Computed values

compound	space group	theory	result
Ca₃Rh₂In₃	P6̄2m	DFT-r2SCAN	hyperbolic bandwidth 0.00 eV; average imaginary part of the interband relative permittivity (800–2500 nm) 24
Hf4AlC2Te	P-6m2	DFT-r2SCAN	volume per atom 17.1 A^3/atom
YCu₆O₈	Fm3̄m	DFT-r2SCAN	bare plasma frequency ωpl 0.90 eV; root-mean-square Fermi velocity 2.22 ×10⁵ m/s; product of electrical resistivity ρ and carrier mean free path λ 146 ×10⁻¹⁶ Ω m²; charge-current spin polarization Pj -47 %
BaAg₂Zn₅	Immm	DFT-r2SCAN	formation enthalpy -0.10 eV atom⁻¹